Calculated properties

Within ωB97M-V/SMD//B3LYP-D4 with no outer waters, C7H5O2⁻ in water (singlet; ligand, in any protonation state: benzoate) is found to have an intrinsic atomic orbital charge on the most negative donor atom of -0.78 e.
C4H6NO4⁻ in water (singlet, protonated at amine N; ligand, in any protonation state: iminodiacetate) was studied in ωB97M-V/SMD//B3LYP-D4 with no outer waters, where its intrinsic atomic orbital charge on the most negative donor atom equals -0.76 e and its intrinsic atomic orbital charge on the most positive H equals 0.370 e.
Within ωB97M-V/SMD//B3LYP-D4 with no outer waters, C2H4N3⁺ in aqueous solution (singlet, protonated at ring N ×2; ligand, in any protonation state: 1,2,3-triazole) is found to have an intrinsic atomic orbital charge on the most negative donor atom of -0.12 e and an intrinsic atomic orbital charge on the most positive H of 0.411 e.
Within ωB97M-V/SMD//B3LYP-D4 with no outer waters, the doubly charged C4H2O4 anion in the aqueous phase (singlet; ligand, in any protonation state: maleate) is found to have an intrinsic atomic orbital charge on the most negative donor atom of -0.79 e.
Within ωB97M-V/SMD//B3LYP-D4 with no outer waters, C3H4O4(aq) (singlet, protonated at carboxyl O ×2; ligand, in any protonation state: malonate) is found to have an intrinsic atomic orbital charge on the most negative donor atom of -0.59 e and an intrinsic atomic orbital charge on the most positive H of 0.434 e.
C3H6O3(aq) (singlet, protonated at alcohol O and carboxyl O; ligand, in any protonation state: L-lactate) was studied in ωB97M-V/SMD//B3LYP-D4 with no outer waters, where its intrinsic atomic orbital charge on the most negative donor atom equals -0.63 e and its intrinsic atomic orbital charge on the most positive H equals 0.423 e.
Within ωB97M-V/SMD//B3LYP-D4 with no outer waters, C5HF6O2⁻ in water (singlet; ligand, in any protonation state: hexafluoroacetylacetonate) is found to have an intrinsic atomic orbital charge on the most negative donor atom of -0.64 e.
CH3N4⁺ in aqueous solution (singlet, protonated at ring N ×2; ligand, in any protonation state: tetrazolate) was studied in ωB97M-V/SMD//B3LYP-D4 with no outer waters, where its intrinsic atomic orbital charge on the most negative donor atom equals -0.17 e and its intrinsic atomic orbital charge on the most positive H equals 0.423 e.
aqueous C10H13N2O8³⁻ (singlet, protonated at amine N; ligand, in any protonation state: ethylenediaminetetraacetate) was studied in ωB97M-V/SMD//B3LYP-D4 with no outer waters, where its intrinsic atomic orbital charge on the most negative donor atom equals -0.80 e and its intrinsic atomic orbital charge on the most positive H equals 0.342 e.
Within ωB97M-V/SMD//B3LYP-D4 with no outer waters, C3H11N2⁺ in aqueous solution (singlet, protonated at amine N; ligand, in any protonation state: 1,3-diaminopropane) is found to have an intrinsic atomic orbital charge on the most negative donor atom of -0.69 e and an intrinsic atomic orbital charge on the most positive H of 0.377 e.
aqueous CH4S (singlet; ligand, in any protonation state: methanethiolate) was studied in ωB97M-V/SMD//B3LYP-D4 with no outer waters, where its intrinsic atomic orbital charge on the most negative donor atom equals -0.08 e and its intrinsic atomic orbital charge on the most positive H equals 0.098 e.
Within ωB97M-V/SMD//B3LYP-D4 with no outer waters, C3H5N2⁺ in aqueous solution (singlet, protonated at ring N ×2; ligand, in any protonation state: imidazole) is found to have an intrinsic atomic orbital charge on the most negative donor atom of -0.31 e and an intrinsic atomic orbital charge on the most positive H of 0.393 e.